Computed values

We ran r2SCAN meta-GGA on an In atom (bonded to 5 O; 3.04 Å from the defect) at interstitial H (charge -1; as a hydroxyl; nearest metals Ga at 2.3 Å, In at 2.4 Å, Ga at 2.4 Å, Ga at 2.6 Å and In at 3.0 Å) in amorphous InGaZnO<sub>4</sub> (remark: not checked against measurements; a learned potential made the glass; metals trap two of the electrons, and in HSE06 such forms are almost never as stable as charge +1; includes a lasting rearrangement of the glass; without the cell's charged background, about 0.2 eV higher per unit of positive charge; with the core hole its sign may differ) and found that its initial-state In 1s binding-energy shift (relative to its element's mean in the defect-free film) is 0.40 eV and its initial-state In 1s binding-energy shift (relative to the same atom without the defect) is 0.24 eV.